DFT results

crystal	case	functional	remark	¹⁷O quadrupolar coupling constant C_Q [MHz]
low-density amorphous InGaZnO4 (5.24 g/cm³)	O atom (bonded to 2 Ga and 1 Zn; 2.81 Å from the defect) at an O vacancy (charge 0; the missing O was bonded to 1 Ga and 2 Zn; nearest metals Zn at 1.4 Å, Zn at 1.6 Å, Ga at 1.6 Å, Zn at 3.5 Å and Ga at 3.6 Å)	HSE06 on r2SCAN geometries	such values missed their lab check; a learned potential made the glass	5.38